First-principles data

Formula; Symmetry; System; Method; Remark; Result
(102)-oriented SnGe3Te4 surface; Pmmm; SnGe3Te4 termination above SnGe3Te4; r2SCAN+rVV10; -; "displacement of surface germanium atoms away from the middle of the slab -0.24 Å; displacement of surface tin atoms away from the middle of the slab -0.11 Å"
ZnRh2Se4; Fd-3m; Se vacancy; r2SCAN with HSE06 band edges; -; "E_ZPL (electron capture, initial charge +1) 0.79 eV; structural relaxation energy after a defect of charge +1 captures an electron 0.13 eV; photoluminescence peak energy for radiative recombination of a conduction-band electron with the defect in charge state +1 0.66 eV; emission linewidth at 300 K for electron capture by the +1 charge state 0.20 eV"
A-type La2O3; -; N(O)–N(O) center; HSE; "the host may rearrange around N_O–N_O(+8); N_O–N_O(+8) may not be converged; N_O(+4) may not be converged; a level of N_O–N_O may be missing"; E_bind (N(O)^{4+} + N(O)^{4+} ⇌ (N(O)-N(O))^{8+}, positive if bound) -0.82 eV
Sr3Si0.25Ge0.75O; Pnma; random solid solution; HSE; -; computed E_gap 0.71 eV